Calculated properties

We ran r2SCAN+D3(BJ) on ZnCdSi2Ge2O10 [C2] (remark: doubtful: it includes the strain energy of another functional's geometry) and found that its energy relative to the composition-weighted average of CdSiGeO5 and ZnSiGeO5 in their C2/c forms is 32.41 meV atom⁻¹.